[r2SCAN+U+rVV10] SrMnO(BO3) (space group Pnma): maximum on-site magnetic moment = 3.31 μB, J_s = 0.00 T, energy gain of the FM state over the most stable alternative spin configuration = -1.2 meV per magnetic atom